Simulation summary

DFT-r2SCAN run on amorphous oxide of Ga and Zn in the atomic ratio 1:1, Ga atom (bonded to 4 O; 3.14 Å from the defect) at an O vacancy holding two H (charge 0; as two H on metals; the missing O was bonded to 2 Ga and 1 Zn; nearest metals Ga at 1.8 Å, Zn at 2.0 Å, Zn at 3.0 Å, Zn at 3.1 Å and Ga at 3.2 Å) (remark: such values missed their lab check; a learned potential made the glass; includes a lasting rearrangement of the glass) finished: quadrupole coupling C_Q of ⁷¹Ga = 18.2 MHz, field-gradient asymmetry η = 0.20